Simulation summary

hexagonal La₃ScGe₃(112̄0) surface (#187), 4.7 Å slab
functional: PBE
DOS within ~0.2 eV of E_F: 0.756 states/eV per atom

L12 Fe₃Pt(111) surface (#221), 4.2 Å slab
functional: SevenNet-l3i5 (machine-learned potential)
surface energy γ: 1.1 J/m2

W2Mo (Fmmm), (010) surface, 11.1 Å film
functional: LDA
DOS within ~0.2 eV of E_F: 0.715 states/eV per atom

trigonal Sn₂SiGe₃ (#156), substitutional antimony on the tin site (next to 3 Ge and 1 Si), site fraction 1/8
functional: LAK
DOS within ~0.4 eV of E_F: 0.191 states/eV per atom

HfC, (001) surface slab, approximately 12 Å thick, with Nb on the outermost Hf sites
functional: PBEsol
DOS within ~0.2 eV of E_F: 0.178 states/eV per atom

NiSi, (100) surface slab, approximately 10 Å thick, with Al on the outermost Si sites
functional: PBE
DOS within ~0.2 eV of E_F: 0.437 states/eV per atom

zinc-blende GaSb(110) surface (#216), 6.5 Å slab
functional: LAK
remark: doubtful: it includes the strain energy of another functional's geometry
surface energy γ: 0.6 J/m2

rhombohedral NaBiS₂(112̄0) surface (#166), 6.1 Å slab
functional: LDA
surface energy γ: 0.8 J/m2

Cd4S2SeTe (Cm)
functional: PBEsol
lowest optical phonon frequency at Γ (imaginary shown as negative): 29.05 cm^-1

CsKCd2Cl6 (Fm-3m)
functional: LDA
average high-frequency dielectric constant: 3.554
direction-averaged n(0): 1.885
birefringence Δn (n_e − n_o): 0.000

alpha-Al₂O₃(0001) surface (#167), 8.7 Å slab
functional: PBEsol
valence band maximum below the vacuum level: 6.7 eV

Li2FeCoO4 (R-3m)
functional: PBEsol
maximum spin magnetic moment on a single atom: 0.869 Bohr magnetons

wolframite-type ScNbO4 (P2/c), (001) surface, 5.1 Å film
functional: PBEsol
mean NN distance: 1.886 Å
height difference between the highest and lowest nuclei in the film: 4.185 Å
closest atom–atom distance: 1.807 Å

trigonal In₆Sb₃PAs₂ (#156)
functional: LDA
remark: doubtful: the cell and its end members may not have kept one structure
ΔH_mix relative to In₃P₂As (P3m1) and In₃Sb₂As (P3m1): 18.07 meV atom⁻¹

rhombohedral CoNi₃Si₄ (#146), substitutional germanium on the silicon site (next to 1 Co, 6 Ni and 6 Si), site fraction 1/16
functional: PBE
a-axis lattice constant: 6.370 Å
lattice parameter c: 7.777 Å
average distance from the dopant site to its 13 nearest neighbors: 2.613 Å
volumetric strain based on volume per atom: 0.931 %

orthorhombic SnO₂ (#65), substitutional bismuth on the tin site (site 2 of 2), +1% biaxial strain in the (110) plane, 1/8 doping
functional: PET-OMAD-S+D3(BJ) (machine-learned potential)
substitutional energy: 2.7 eV